When undoped LiGaO2 (Pna21) is measured, the band gap is 5.2 eV. Within WC, nitrogen substituting for oxygen (N_{O}) in alpha-lithium gallium oxide (1 out of 14) is found to have a computed widest gap in the density of states around E_F of 2.731 eV and a computed HOMO-LUMO gap of 0.500 eV.

Within AM05, a neutral N vacancy (site 2 of 4) in Ge3N4 [P31c] (28-atom cell) (remark: doubtful) is found to have a computed widest gap in the density of states around E_F of 0.734 eV.

Within DFT-LDA, a neutral O vacancy (next to 1 Si and 2 Sn) in SnSiO4 [Cmmm] (under +1.5% of biaxial strain in the (001) plane ({001} on the underlying tetragonal axes), 24-atom cell) is found to have a computed widest gap in the density of states around E_F of 2.173 eV and a computed HOMO-LUMO gap of 2.173 eV.

InGaSe2 [R3m] was studied in r2SCAN+D3(BJ), where its computed widest gap in the density of states around E_F equals 0.776 eV and its computed HOMO-LUMO gap equals 0.776 eV.